Calculations on Ti4ZnGeN2 [P-6m2, hexagonal] with r2SCAN meta-GGA yield a 11 component of the elastic stiffness tensor in Voigt notation of 299 GPa, a 12 component of the elastic stiffness tensor in Voigt notation of 94.3 GPa, a 13 component of the elastic stiffness tensor in Voigt notation of 103 GPa, a 33 component of the elastic stiffness tensor in Voigt notation of 288 GPa and a 44 component of the elastic stiffness tensor in Voigt notation of 111 GPa.

With r²SCAN+rVV10, we obtain for RbErSeS [R3m] a mean atomic volume of 28 Å3/atom.

With r²SCAN+U, we obtain for delafossite AgCoO2 [R-3m, rhombohedral] a ΔE(VB1–VB2) of 0.83 eV.

With r2SCAN meta-GGA, we obtain for Pd9GaSn2 [P4/mmm, tetragonal] an interband imaginary permittivity ε″ at 0.5 eV of 28, an interband imaginary permittivity ε″ at 0.75 eV of 27, an interband imaginary permittivity ε″ at 1 eV of 27, an interband imaginary permittivity ε″ at 1.25 eV of 43, an interband imaginary permittivity ε″ at 1.5 eV of 52 and an interband imaginary permittivity ε″ at 2 eV of 35.